First-principles data

Sc2Ge2S5 in P-3m1, sheet, 1L
functional: DFT-LDA
VBM depth below vacuum: 6.29 eV

GeP in C2/m, sheet, 1 layer
functional: DFT-LDA
VBM depth below vacuum: 5.65 eV

(1 1 1) fluorite CdF2 surface, slab thickness = 15.8 Å
functional: r2SCAN meta-GGA
VBM depth below vacuum: 8.60 eV
lab value: CdF2 (Fm-3m): ionisation energy = 11.7 eV (photoemission threshold, Ar-sputtered and annealed surface, UPS)

MgO, (110) film, thickness t ≈ 7 Å
functional: RPBE
VBM depth below vacuum: 4.40 eV